DFT results

## CaMg5As4 (space group P-3m1), (11-20) surface, 4.3 Å film
SG4 results
conduction band minimum below the vacuum level: 3.21 eV